Th2NSbO (P3m1, no. 156) by PBEsol -> min. optical phonon freq. at Γ (imag. as negative) 89.71 1/cm
La2Pd2GaAs (P-6m2) by PBEsol -> min. optical phonon freq. at Γ (imag. as negative) -29.65 1/cm
α-bismuth ferrite, uniaxial [0001] strain of -1% by r2SCAN -> min. optical phonon freq. at Γ (imag. as negative) 83.02 1/cm
ordered Ge0.5Si0.5C (R3m, no. 160), uniaxial [0001] strain of -0.5% by PBEsol -> min. optical phonon freq. at Γ (imag. as negative) 161.4 1/cm, average κ_L at room temperature 190.6 W/mK, κ_L perpendicular to c at room temperature 220.1 W/mK, lattice contribution to the c-axis thermal conductivity at room temperature 131.7 W/mK, κ_l,avg (300 K, no isotope scattering) 246.2 W/mK
KMgN3O6 (R3, no. 146) by PBEsol -> min. optical phonon freq. at Γ (imag. as negative) 78.45 1/cm, average ε_∞ 2.802, n_∞ (orientational average) 1.674, optical anisotropy Δn (n_e − n_o) -0.002
RuPtO4 (Cmmm, no. 65) by HISS (remark: doubtful: the run may have ended in a false, metastable or unconverged electronic or spin state) -> min. optical phonon freq. at Γ (imag. as negative) -886.7 1/cm
LaRh2B2O (I4/mmm, no. 139) by r2SCAN -> min. optical phonon freq. at Γ (imag. as negative) 113.5 1/cm
ordered Hf0.5Zr1.5GeN (P3m1, no. 156) by MACE-MPA-0 (machine-learned potential) -> min. optical phonon freq. at Γ (imag. as negative) 67.13 1/cm
monoclinic indium tantalate, uniaxial [010] strain of -0.5% by PBEsol -> min. optical phonon freq. at Γ (imag. as negative) 105.3 1/cm, average ε_∞ 4.955, n_∞ (orientational average) 2.226
Ca3S2Te (P-3m1, no. 164), (0001)-plane biaxial strain: -1.5% by PET-OMat-S (machine-learned potential) -> min. optical phonon freq. at Γ (imag. as negative) 90.19 1/cm, average κ_L at room temperature 5.280 W/mK, κ_L perpendicular to c at room temperature 5.803 W/mK, lattice contribution to the c-axis thermal conductivity at room temperature 4.233 W/mK, κ_l,avg (300 K, no isotope scattering) 5.437 W/mK
Ga3AlNAs3 (Pm, no. 6), (001) biaxial strain, ε_∥ = +1%, ε_⊥ = 0 by r2SCAN -> min. optical phonon freq. at Γ (imag. as negative) 60.69 1/cm
Hf2P2TeSe (Imm2) by PBEsol -> min. optical phonon freq. at Γ (imag. as negative) 101.8 1/cm
Na3TeH (Pm-3m, no. 221) by LDA -> min. optical phonon freq. at Γ (imag. as negative) 111.5 1/cm, average ε_∞ 4.969, n_∞ (orientational average) 2.229, optical anisotropy Δn (n_e − n_o) 0.000
KCdP (P63/mmc, no. 194) by GAM -> min. optical phonon freq. at Γ (imag. as negative) 42.31 1/cm
LuTiSbO6 (P312, no. 149) by SevenNet-0 (machine-learned potential) -> min. optical phonon freq. at Γ (imag. as negative) 100.6 1/cm
Nb3Cr (P4/mmm) by r2SCAN -> min. optical phonon freq. at Γ (imag. as negative) 112.7 1/cm
Sc2Hf2O5Se2 (I4/mmm) by r2SCAN -> min. optical phonon freq. at Γ (imag. as negative) 50.19 1/cm, average ε_∞ 6.489, n_∞ (orientational average) 2.547
Pb2TiNbO6 (P4/mmm, no. 123) by PET-OMat-S (machine-learned potential) -> min. optical phonon freq. at Γ (imag. as negative) -46.90 1/cm
nickel disilicide (NiSi2) (Fm-3m, no. 225), (110)-plane biaxial strain: +0.75% by r2SCAN -> min. optical phonon freq. at Γ (imag. as negative) 305.8 1/cm
Sc2YAlO6 (R-3, no. 148) by PBEsol -> min. optical phonon freq. at Γ (imag. as negative) 148.0 1/cm, average ε_∞ 4.250, average κ_L at room temperature 10.25 W/mK, κ_L perpendicular to c at room temperature 11.04 W/mK, lattice contribution to the c-axis thermal conductivity at room temperature 8.670 W/mK, κ_l,avg (300 K, no isotope scattering) 10.26 W/mK
Co2MnIn (Fm-3m, no. 225) by LDA -> min. optical phonon freq. at Γ (imag. as negative) 204.0 1/cm
VIrCo (P63/mmc), -0.75% biaxial strain in the (0001) plane by MACE-MPA-0 (machine-learned potential) -> min. optical phonon freq. at Γ (imag. as negative) 100.8 1/cm
Ta2NbCN2 (Ama2, no. 40) by PBEsol -> min. optical phonon freq. at Γ (imag. as negative) 133.2 1/cm, electron-phonon coupling strength λ 0.322, mean free path of electrons at room temperature 9.073 nm
tin sesquioxide (Sn2O3) (R-3, no. 148), (0001)-plane biaxial strain: +2.4% by r2SCAN+rVV10 -> min. optical phonon freq. at Γ (imag. as negative) 114.1 1/cm